Calculated properties

According to r²SCAN+rVV10, TiV2 (I4/mmm) has a ΔEf of -0.01 eV per atom.
According to hybrid DFT (HSE06), Cu2Se2SiTe2Zn (C2) has a calculated smallest direct band-gap energy Eg,dir of 1.47 eV.
At the DFT (r2SCAN) level, AsCrTi (P-62m) shows a ΔEf of -0.62 eV per atom.
According to DFT (r2SCAN), Hf2O15Sn5Ti3 (Pmm2) has a volume per atom of 13.5 Å³/atom.
At the a hydrogen-like model (on r²SCAN+rVV10's band mass) level, Sr-site Sc in OSiSr3 (Pnma) (remark: a hydrogen-like estimate) shows a HSE06 donor charge transition level below the conduction band minimum of 0.00 eV and a depth of the deepest CTL from the closest band edge (HSE06 hybrid functional) of 0.00 eV.
According to DFT (r2SCAN), a dilute Sc dopant in N2YZr (R-3m) has a scandium heat of solution of -3.02 eV, a ΔH_sol(Sc) at saturation of 0.11 eV and a volume change per Sc solute atom of -1.0 Å3.
At the DFT (r2SCAN) level, FeI4Li2 (P-42m) shows a volume per atom of 35.7 Å³/atom.
According to r²SCAN+D4, alpha-germanium selenide has a ρ_calc of 5.25 g/cm^3 and an energy relative to competing phases of 18 meV atom⁻¹. Experimentally, GeSe (Pnma) has a density of 5.6 g/cm³.
According to DFT (r2SCAN), copper germanium sulfide (Cu2GeS3) (Imm2) has a volume per atom of 18.3 Å³/atom.
At the optB86b-vdW level, 2H-molybdenum sulfide selenide (P6_3mc) shows a ΔEf of -0.82 eV per atom.
According to DFT (r2SCAN), a (1 1 2) slab of GeIn2Te4 (I-4) (remark: may be polar) has a surface energy per unit area of 0.22 J m-2.
At the G0W0 with spin-orbit coupling level, γ-In2Se3 (P61) shows a calculated VBM–CBM gap of 2.17 eV. When it is measured, the band gap is 1.81 eV (γ).